TiN(111) covered by a complete O layer continuing the N sublattice, with H on one third of the O atoms, reaction O-H* + Ru(acac)2(CO)2 → O-Ru(acac)(CO)2* + Hacac (Ru(acac)2(CO)2 = bis(acetylacetonato)dicarbonylruthenium), 1.62 nm² cell / r2SCAN+rVV10 (remark: this method missed its lab check on barriers; from a constrained structure, not a true saddle; its electronic state is in doubt) / activation barrier relative to the adsorbed state 0.72 eV / ETS − E(separated reactants) -0.35 eV